Computed values

Si–Si bond cleavage by water in the Si cluster model Si(SiH3)F2-SiH3 in the aqueous phase, 4 further explicit waters, in pure water, associative path; ωB97M-V/SMD//B3LYP-D4 (remark: this method missed its lab check); contribution of the gas-phase electronic energy to Δ‡G at T = 25 °C 44.9 kJ mol⁻¹; continuum solvation component of the Gibbs free energy barrier at 25 °C -26.7 kJ mol⁻¹; zero-point correction to the Gibbs free energy barrier at 25 °C 4.0 kJ mol⁻¹; thermal enthalpy term in the activation free energy at 25 °C -2.6 kJ mol⁻¹; entropic component of the activation free energy (−TΔS, 25 °C) 54.4 kJ mol⁻¹
H3O⁺-mediated Si–O bond hydrolysis in Si(OH)F2–OSiH3 (SiO2 cluster model) in aqueous solution, no further explicit waters, etchant at 1 mol/L, associative path; ωB97M-V/SMD//B3LYP-D4 (remark: this method missed its lab check; with so few waters the barrier may be far off); contribution of the gas-phase electronic energy to Δ‡G at T = 25 °C -85.1 kJ mol⁻¹; continuum solvation component of the Gibbs free energy barrier at 25 °C 136.4 kJ mol⁻¹; zero-point correction to the Gibbs free energy barrier at 25 °C 5.1 kJ mol⁻¹; thermal enthalpy term in the activation free energy at 25 °C -2.7 kJ mol⁻¹; entropic component of the activation free energy (−TΔS, 25 °C) 40.9 kJ mol⁻¹
Si-Si bond rupture of SiH(OH)-Si under attack by HF2⁻ (with NH4⁺) in aqueous solution, on an edge of a ten-atom cage of silicon with H caps, as on a (100) face (cluster model), 3 further explicit waters, etchant at 1 mol/L, its parts already together, associative path; ωB97M-V/SMD//B3LYP-D4 (remark: this method missed its lab check); contribution of the gas-phase electronic energy to Δ‡G at T = 25 °C 17.4 kJ mol⁻¹; continuum solvation component of the Gibbs free energy barrier at 25 °C -16.3 kJ mol⁻¹; zero-point correction to the Gibbs free energy barrier at 25 °C 6.9 kJ mol⁻¹; thermal enthalpy term in the activation free energy at 25 °C -0.1 kJ mol⁻¹; entropic component of the activation free energy (−TΔS, 25 °C) 53.7 kJ mol⁻¹
aqueous cleavage of the Si-H bond of SiH-H at an edge of a ten-atom, H-capped silicon cage mimicking a (100) face, by HF2⁻, 3 further explicit waters, etchant at 1 mol/L, associative path; ωB97M-V/SMD//B3LYP-D4 (remark: this method missed its lab check); contribution of the gas-phase electronic energy to Δ‡G at T = 25 °C -9.7 kJ mol⁻¹; continuum solvation component of the Gibbs free energy barrier at 25 °C 46.9 kJ mol⁻¹; zero-point correction to the Gibbs free energy barrier at 25 °C -2.4 kJ mol⁻¹
W–N bond-breaking step in wet etching of surface-oxidized tungsten nitride by aqueous H2O2 (WO2(OH)-NHWO2OH cluster, no O–O scission), 3 further explicit waters, etchant at 1 mol/L, a path on which the metal first binds the new group; ωB97M-V/SMD//B3LYP-D4 (remark: this method missed its lab check; the metal has fewer neighbors than in many solids, so may react far more easily than its film; the metal may hold too few waters; ωB97M-V's barriers on metals are below measured ones; forms with a further bridge, which can be much lower, were left out); contribution of the gas-phase electronic energy to Δ‡G at T = 25 °C -60.3 kJ mol⁻¹; continuum solvation component of the Gibbs free energy barrier at 25 °C 97.6 kJ mol⁻¹; zero-point correction to the Gibbs free energy barrier at 25 °C -7.3 kJ mol⁻¹; thermal enthalpy term in the activation free energy at 25 °C -1.7 kJ mol⁻¹; entropic component of the activation free energy (−TΔS, 25 °C) 2.9 kJ mol⁻¹
the aqueous cleavage of the In-N bond of InCl2(H2O)-NHIn(OH)2(H2O) (a cluster model of InN) by HCl, 3 further explicit waters, etchant at 1 mol/L, its parts already together, a path on which the metal first binds the new group; ωB97M-V/SMD//B3LYP-D4 (remark: this method missed its lab check; the metal has fewer neighbors than in many solids, so may react far more easily than its film; the metal may hold too few waters; ωB97M-V's barriers on metals are below measured ones; forms with a further bridge, which can be much lower, were left out); contribution of the gas-phase electronic energy to Δ‡G at T = 25 °C 44.0 kJ mol⁻¹; continuum solvation component of the Gibbs free energy barrier at 25 °C 25.2 kJ mol⁻¹; zero-point correction to the Gibbs free energy barrier at 25 °C -3.8 kJ mol⁻¹; thermal enthalpy term in the activation free energy at 25 °C -2.3 kJ mol⁻¹; entropic component of the activation free energy (−TΔS, 25 °C) 3.6 kJ mol⁻¹
the aqueous cleavage of the Si-Si bond of SiH(SiH3)(OH)-SiH3 (a cluster model of silicon) by HF with H3O⁺, 3 further explicit waters, etchant at 1 mol/L, its parts already together, associative path; ωB97M-V/SMD//B3LYP-D4 (remark: this method missed its lab check); contribution of the gas-phase electronic energy to Δ‡G at T = 25 °C 152.2 kJ mol⁻¹; continuum solvation component of the Gibbs free energy barrier at 25 °C -112.4 kJ mol⁻¹; zero-point correction to the Gibbs free energy barrier at 25 °C 13.1 kJ mol⁻¹; thermal enthalpy term in the activation free energy at 25 °C -0.8 kJ mol⁻¹; entropic component of the activation free energy (−TΔS, 25 °C) 56.2 kJ mol⁻¹
Al–O bond cleavage in AlF2(H2O)-OAl(OH)2(H2O) (a cluster model of Al2O3) by HCl in aqueous solution, 3 further explicit waters, etchant at 1 mol/L, its parts already together, a path on which the metal first binds the new group; ωB97M-V/SMD//B3LYP-D4 (remark: this method missed its lab check; the metal has fewer neighbors than in many solids, so may react far more easily than its film; the metal may hold too few waters; ωB97M-V's barriers on metals are below measured ones; forms with a further bridge, which can be much lower, were left out); contribution of the gas-phase electronic energy to Δ‡G at T = 25 °C 33.7 kJ mol⁻¹; continuum solvation component of the Gibbs free energy barrier at 25 °C 36.3 kJ mol⁻¹; zero-point correction to the Gibbs free energy barrier at 25 °C -6.3 kJ mol⁻¹; thermal enthalpy term in the activation free energy at 25 °C -0.4 kJ mol⁻¹; entropic component of the activation free energy (−TΔS, 25 °C) -1.0 kJ mol⁻¹
aqueous-phase reaction of H2O with Ge(GeH3)(OH)2-GeH3 (Ge cluster model) that breaks the Ge-Ge bond, 1 further explicit water, in pure water, direct path with no adduct; ωB97M-V/SMD//B3LYP-D4 (remark: this method missed its lab check; ωB97M-V's barriers for Ge and SiGe are far above those from measured etch rates); contribution of the gas-phase electronic energy to Δ‡G at T = 25 °C 127.4 kJ mol⁻¹; continuum solvation component of the Gibbs free energy barrier at 25 °C -13.9 kJ mol⁻¹; zero-point correction to the Gibbs free energy barrier at 25 °C 2.3 kJ mol⁻¹; thermal enthalpy term in the activation free energy at 25 °C -1.9 kJ mol⁻¹; entropic component of the activation free energy (−TΔS, 25 °C) 39.3 kJ mol⁻¹
acid hydrolysis of the Si–F bond in Si(OH)3-F by aqueous H3O⁺, no further explicit waters, etchant at 1 mol/L, associative path; ωB97M-V/SMD//B3LYP-D4 (remark: this method missed its lab check; with so few waters the barrier may be far off); contribution of the gas-phase electronic energy to Δ‡G at T = 25 °C -19.8 kJ mol⁻¹; continuum solvation component of the Gibbs free energy barrier at 25 °C 126.6 kJ mol⁻¹; zero-point correction to the Gibbs free energy barrier at 25 °C -4.2 kJ mol⁻¹; thermal enthalpy term in the activation free energy at 25 °C -2.6 kJ mol⁻¹; entropic component of the activation free energy (−TΔS, 25 °C) 40.1 kJ mol⁻¹
Sn–O bond-breaking reaction of H3PO4 with the Sn(CH3)2(OH)-OSn(OH)2CH3 cluster (Sn-oxo photoresist model) in water, 3 further explicit waters, etchant at 1 mol/L, a path on which the metal first binds the new group; ωB97M-V/SMD//B3LYP-D4 (remark: this method missed its lab check; rough, as its top isn't a saddle; the metal has fewer neighbors than in many solids, so may react far more easily than its film; the metal may hold too few waters; ωB97M-V's barriers on metals are below measured ones; forms with a further bridge, which can be much lower, were left out); contribution of the gas-phase electronic energy to Δ‡G at T = 25 °C 32.5 kJ mol⁻¹; continuum solvation component of the Gibbs free energy barrier at 25 °C 1.1 kJ mol⁻¹; zero-point correction to the Gibbs free energy barrier at 25 °C -2.5 kJ mol⁻¹; thermal enthalpy term in the activation free energy at 25 °C -2.7 kJ mol⁻¹; entropic component of the activation free energy (−TΔS, 25 °C) 3.4 kJ mol⁻¹
HF2⁻ attack on cluster-modeled low-k organosilicate (Si(OH)3-CH3) in water with Si-C bond rupture, 1 further explicit water, etchant at 1 mol/L, associative path; ωB97M-V/SMD//B3LYP-D4 (remark: this method missed its lab check; B3LYP-D4 and ωB97M-V disagree, so the saddle may be misplaced; with so few waters the barrier may be far off); contribution of the gas-phase electronic energy to Δ‡G at T = 25 °C 33.9 kJ mol⁻¹; continuum solvation component of the Gibbs free energy barrier at 25 °C 59.2 kJ mol⁻¹; zero-point correction to the Gibbs free energy barrier at 25 °C 4.2 kJ mol⁻¹; thermal enthalpy term in the activation free energy at 25 °C -0.6 kJ mol⁻¹; entropic component of the activation free energy (−TΔS, 25 °C) 50.8 kJ mol⁻¹
Sc–O bond cleavage in ScCl2(H2O)-OSc(OH)2(H2O) (a cluster model of Sc2O3) by HCl in aqueous solution, 3 further explicit waters, etchant at 1 mol/L, its parts already together, a path on which the metal first binds the new group; ωB97M-V/SMD//B3LYP-D4 (remark: this method missed its lab check; the metal has fewer neighbors than in many solids, so may react far more easily than its film; the metal may hold too few waters; ωB97M-V's barriers on metals are below measured ones; forms with a further bridge, which can be much lower, were left out); contribution of the gas-phase electronic energy to Δ‡G at T = 25 °C -1.1 kJ mol⁻¹; continuum solvation component of the Gibbs free energy barrier at 25 °C 65.5 kJ mol⁻¹; zero-point correction to the Gibbs free energy barrier at 25 °C -2.8 kJ mol⁻¹; thermal enthalpy term in the activation free energy at 25 °C -1.9 kJ mol⁻¹; entropic component of the activation free energy (−TΔS, 25 °C) 2.4 kJ mol⁻¹
the aqueous cleavage of the Si-O bond of Si(OH)3-OB(OH)3⁻ (a cluster model of borosilicate glass) by two HF, 3 further explicit waters, etchant at 1 mol/L, its parts already together, associative path; ωB97M-V/SMD//B3LYP-D4 (remark: this method missed its lab check); contribution of the gas-phase electronic energy to Δ‡G at T = 25 °C 76.4 kJ mol⁻¹; continuum solvation component of the Gibbs free energy barrier at 25 °C -24.3 kJ mol⁻¹; zero-point correction to the Gibbs free energy barrier at 25 °C 2.9 kJ mol⁻¹; thermal enthalpy term in the activation free energy at 25 °C -0.6 kJ mol⁻¹; entropic component of the activation free energy (−TΔS, 25 °C) 2.1 kJ mol⁻¹
aqueous cleavage of the Si-O bond of Si-OH at a bridgehead of the cage Si(OSiH2O)3SiH (a cluster model of SiO2) by H3PO4, 3 further explicit waters, etchant at 1 mol/L, associative path; ωB97M-V/SMD//B3LYP-D4 (remark: this method missed its lab check); contribution of the gas-phase electronic energy to Δ‡G at T = 25 °C -103.6 kJ mol⁻¹; continuum solvation component of the Gibbs free energy barrier at 25 °C 88.7 kJ mol⁻¹; zero-point correction to the Gibbs free energy barrier at 25 °C 12.8 kJ mol⁻¹; thermal enthalpy term in the activation free energy at 25 °C -3.0 kJ mol⁻¹; entropic component of the activation free energy (−TΔS, 25 °C) 68.2 kJ mol⁻¹
aqueous oxidation of the Si-Si bond of SiH(SiH3)(OH)-SiH3 (a silicon cluster model) by H2O2 with F⁻, 3 further explicit waters, etchant at 1 mol/L, its parts already together, multistep oxidation; ωB97M-V/SMD//B3LYP-D4 (remark: this method missed its lab check); contribution of the gas-phase electronic energy to Δ‡G at T = 25 °C -65.2 kJ mol⁻¹; continuum solvation component of the Gibbs free energy barrier at 25 °C 86.8 kJ mol⁻¹; zero-point correction to the Gibbs free energy barrier at 25 °C -1.1 kJ mol⁻¹; thermal enthalpy term in the activation free energy at 25 °C 1.1 kJ mol⁻¹; entropic component of the activation free energy (−TΔS, 25 °C) 49.9 kJ mol⁻¹
Al–As bond cleavage in Al(OH)2(H2O)-AsH2 (a cluster model of AlAs) by HF in aqueous solution, 3 further explicit waters, etchant at 1 mol/L, a path on which the metal first binds the new group; ωB97M-V/SMD//B3LYP-D4 (remark: this method missed its lab check; the metal has fewer neighbors than in many solids, so may react far more easily than its film; the metal may hold too few waters; ωB97M-V's barriers on metals are below measured ones); contribution of the gas-phase electronic energy to Δ‡G at T = 25 °C 58.6 kJ mol⁻¹; continuum solvation component of the Gibbs free energy barrier at 25 °C 0.0 kJ mol⁻¹; zero-point correction to the Gibbs free energy barrier at 25 °C -10.7 kJ mol⁻¹; thermal enthalpy term in the activation free energy at 25 °C -3.0 kJ mol⁻¹; entropic component of the activation free energy (−TΔS, 25 °C) 7.8 kJ mol⁻¹
wet chemical oxidation of the Si-Ge bond in SiGe (cluster model SiH2(GeH3)-GeH3) by aqueous H2O2, 2 further explicit waters, etchant at 1 mol/L, multistep oxidation; ωB97M-V/SMD//B3LYP-D4 (remark: this method missed its lab check; ωB97M-V's barriers for Ge and SiGe are far above those from measured etch rates); contribution of the gas-phase electronic energy to Δ‡G at T = 25 °C 139.7 kJ mol⁻¹; continuum solvation component of the Gibbs free energy barrier at 25 °C -47.4 kJ mol⁻¹; zero-point correction to the Gibbs free energy barrier at 25 °C -8.4 kJ mol⁻¹; thermal enthalpy term in the activation free energy at 25 °C 1.3 kJ mol⁻¹; entropic component of the activation free energy (−TΔS, 25 °C) 44.8 kJ mol⁻¹
GeH(SiH3)2-H cluster modelling SiGe, with its Ge-H bond oxidized by H2O2 + F⁻ in aqueous solution, 3 further explicit waters, etchant at 1 mol/L, its parts already together, one-step oxidation; ωB97M-V/SMD//B3LYP-D4 (remark: this method missed its lab check; B3LYP-D4 and ωB97M-V disagree, so the saddle may be misplaced; probably too high, as this functional overestimates saddles with a long O-O bond; ωB97M-V's barriers for Ge and SiGe are far above those from measured etch rates); contribution of the gas-phase electronic energy to Δ‡G at T = 25 °C 114.5 kJ mol⁻¹; continuum solvation component of the Gibbs free energy barrier at 25 °C 10.2 kJ mol⁻¹; zero-point correction to the Gibbs free energy barrier at 25 °C -8.5 kJ mol⁻¹; thermal enthalpy term in the activation free energy at 25 °C 3.6 kJ mol⁻¹; entropic component of the activation free energy (−TΔS, 25 °C) 42.3 kJ mol⁻¹
aqueous-phase OH⁻ attack cleaving the Ge–N linkage of the GeF3-NHGe(OH)3 cluster representing an oxidized germanium nitride surface, 3 further explicit waters, etchant at 1 mol/L, associative path; ωB97M-V/SMD//B3LYP-D4 (remark: this method missed its lab check); contribution of the gas-phase electronic energy to Δ‡G at T = 25 °C 49.6 kJ mol⁻¹; continuum solvation component of the Gibbs free energy barrier at 25 °C -2.1 kJ mol⁻¹; zero-point correction to the Gibbs free energy barrier at 25 °C -10.3 kJ mol⁻¹; thermal enthalpy term in the activation free energy at 25 °C -5.9 kJ mol⁻¹; entropic component of the activation free energy (−TΔS, 25 °C) 13.3 kJ mol⁻¹
aqueous cleavage of the Ge-Ge bond of Ge(OGeH3)3-GeH3 (a cluster model of germanium under its native oxide) by HF, 3 further explicit waters, etchant at 1 mol/L, associative path; ωB97M-V/SMD//B3LYP-D4 (remark: this method missed its lab check; ωB97M-V's barriers for Ge and SiGe are far above those from measured etch rates); contribution of the gas-phase electronic energy to Δ‡G at T = 25 °C 126.9 kJ mol⁻¹; continuum solvation component of the Gibbs free energy barrier at 25 °C -30.9 kJ mol⁻¹; zero-point correction to the Gibbs free energy barrier at 25 °C 4.6 kJ mol⁻¹; thermal enthalpy term in the activation free energy at 25 °C -0.9 kJ mol⁻¹; entropic component of the activation free energy (−TΔS, 25 °C) 57.1 kJ mol⁻¹
Ge–O scission in SiGe oxide by F⁻(aq) (cluster model: Ge(OH)3-OSiH3), 1 further explicit water, etchant at 1 mol/L, associative path; ωB97M-V/SMD//B3LYP-D4 (remark: this method missed its lab check; with so few waters the barrier may be far off); contribution of the gas-phase electronic energy to Δ‡G at T = 25 °C 24.8 kJ mol⁻¹; continuum solvation component of the Gibbs free energy barrier at 25 °C 35.4 kJ mol⁻¹; zero-point correction to the Gibbs free energy barrier at 25 °C -1.3 kJ mol⁻¹; thermal enthalpy term in the activation free energy at 25 °C -3.7 kJ mol⁻¹; entropic component of the activation free energy (−TΔS, 25 °C) 5.9 kJ mol⁻¹
OH⁻-induced splitting of the Si–Si linkage in SiH(SiH3)F-SiH3 (a molecular model of silicon) in water with N(CH3)4⁺ present, 3 further explicit waters, etchant at 1 mol/L, its parts already together, associative path; ωB97M-V/SMD//B3LYP-D4 (remark: this method missed its lab check); contribution of the gas-phase electronic energy to Δ‡G at T = 25 °C 15.1 kJ mol⁻¹; continuum solvation component of the Gibbs free energy barrier at 25 °C 18.4 kJ mol⁻¹; zero-point correction to the Gibbs free energy barrier at 25 °C -4.9 kJ mol⁻¹; thermal enthalpy term in the activation free energy at 25 °C -1.6 kJ mol⁻¹; entropic component of the activation free energy (−TΔS, 25 °C) 3.6 kJ mol⁻¹
Si–O scission in Si(OH)3-OH by H3PO4(aq), 2 further explicit waters, etchant at 1 mol/L, associative path; ωB97M-V/SMD//B3LYP-D4 (remark: this method missed its lab check); contribution of the gas-phase electronic energy to Δ‡G at T = 25 °C -84.0 kJ mol⁻¹; continuum solvation component of the Gibbs free energy barrier at 25 °C 77.9 kJ mol⁻¹; zero-point correction to the Gibbs free energy barrier at 25 °C 5.5 kJ mol⁻¹; thermal enthalpy term in the activation free energy at 25 °C -4.6 kJ mol⁻¹; entropic component of the activation free energy (−TΔS, 25 °C) 60.5 kJ mol⁻¹